Simulation summary

CaHAsO4·2H2O (Cc) | r2SCAN and r2SCAN+rVV10 (remark: signs depend on the cell's orientation) | ionic Pockels coefficient r33: -1.04 pm/V | ionic Pockels coefficient r13: 0.52 pm/V | ionic Pockels coefficient r51: 0.45 pm/V | ionic Pockels coefficient r42: -0.41 pm/V | ionic Pockels coefficient r62: -0.44 pm/V | ionic Pockels coefficient r31: 0.33 pm/V